First-principles data

Q: What does r2SCAN+rVV10 give for cubic perovskite MgCsCl$_3$?
A: The density is 3.42 g/cm³, the energy above competing phases is 13 meV/atom and the cohesive energy is 3.64 eV/atom.
Experimentally, MgCsCl3 (hexagonal, CsNiCl3 type, P63/mmc) has a density of 3.07 g/cm³ (single crystal, directly measured density).

Q: What does r2SCAN meta-GGA give for the (331) cubic Sc-Ni-Al compound ScNi$_2$Al surface in Fm$\bar{3}$m (NM calculation)?
A: The surface energy is 1.82 J/m2.

Task: estimate the r2SCAN meta-GGA result for TlGaF6 in Pmmm.
Answer: mean electron effective mass 0.47 m_e

Task: estimate the VASP (PBEsol with hybrid band edges) result for WS2, doped with 10^20.54 cm⁻³ Ta, grown at 1100 °C with anion share 0.6 (remark: an upper limit).
Answer: log10 of the compensating charge per cm³ 12

Q: What does r2SCAN meta-GGA give for the (010) monoclinic TaYON$_2$ surface in Cc?
A: The surface energy is 1.65 J/m2.

Q: What does r2SCAN meta-GGA give for cubic NaSbF$_6$ in Fm$\bar{3}$m?
A: The formation energy is -2.73 eV/atom.
Measurements on it find a formation enthalpy of -2060 kJ/mol (298 K).

Q: What does r2SCAN meta-GGA give for Ge: the Ge(001) surface with 3 O and 1 P added, structure 3c8a07?
A: The energy from the start is -5.18 eV.

Task: estimate the r2SCAN+rVV10 result for orthorhombic LiSr$_2$Cu$_3$Se$_4$ (lithium strontium copper selenide) in Pmc2$_1$.
Answer: net magnetic moment 0.00 μB/atom

Q: What does a learned potential, on a structure that the potential relaxed and DFT didn't give for triclinic Pb$_5$Zn$_2$F$_{14}$ (lead zinc fluoride) in P$\bar{1}$?
A: The volume by a learned potential, on a structure that it relaxed and DFT didn't is 14.66 Å³ per atom, the formation energy by a learned potential, on a structure that it relaxed and DFT didn't is -2.399 eV per atom and the energy above rivals by a learned potential, on a structure that it relaxed and DFT didn't is 30 meV per atom.

Task: estimate the r2SCAN+rVV10 result for orthorhombic Zn$_4$SiTe$_6$ in C222.
Answer: formation energy -0.40 eV/atom

Task: estimate the VASP (LAK) result for In2PSb on InAs at +0.8% strain, cation first (remark: positive if it keeps its carrier in the second material).
Answer: valence band offset -0.324 eV and conduction band offset 0.248 eV

Q: What does DFT (PBE) give for BaTh2Pt3 in Cmcm, No. 63?
A: The volume is 26.9 Å³/atom.

Q: What does r2SCAN meta-GGA give for monoclinic Y$_2$BaSi$_3$O$_{10}$ in P2$_1$/m?
A: The formation energy is -3.44 eV/atom.

Q: What does r2SCAN meta-GGA give for orthorhombic RaRhGe (radium rhodium germanide) in Pnma?
A: The density is 7.64 g/cm³, the energy above competing phases is 52 meV/atom, the cohesive energy is 4.21 eV/atom and the states at Fermi level is 0.25 per eV per atom.

Task: estimate the PBE electron-phonon scattering with PBE bands corrected to HSE06, in an energy-diffusion equation result for a layer of sphalerite-structure AlN 10 micrometres thick containing 2 × 10¹⁵ dopants per cubic centimetre.
Answer: electrons' drift velocity at breakdown 0.890 10⁷ cm/s

Q: What does r2SCAN+rVV10 give for Zr2AlN in P63/mmc?
A: The density is 5.69 g/cm³, the energy above competing phases is 55 meV/atom, the cohesive energy is 6.36 eV/atom and the states at Fermi level is 0.37 per eV per atom.